Calculated properties

| Compound | Symmetry | Case | Method | Computed VBM–CBM gap [eV] |
|---|---|---|---|---|
| HfVW2 | Cmmm | on the lattice of NbVW2 | HSEsol | 0.00 |
| PbSn | R-3m | - | HSE06 hybrid DFT | 0.00 |
| IrNi | Pm-3m, no. 221 | - | HSE12 | 0.00 |
| In5GaSb5As | P3m1, no. 156 | - | HSE06 hybrid DFT | 0.00 |
| Mg2Cd3O5 | Imm2, no. 44 | - | r2SCAN meta-GGA | 0.98 |
| RbTlO | R3m | - | HSE06 hybrid DFT | 1.91 |
| MoRu2Si | P4/mmm, no. 123 | - | LDA (VWN) | 0.00 |
| WN2 | P6_422, no. 181 | - | r2SCAN meta-GGA | 1.13 |